First-principles data

* Rb3MgH5 (rubidium magnesium hydride) in I4/mcm, #140, Zn incorporated on the Mg sublattice (ZnMg), 1 in 4: MACE-MPA-0 (machine-learned potential) substitution energy -0.1 eV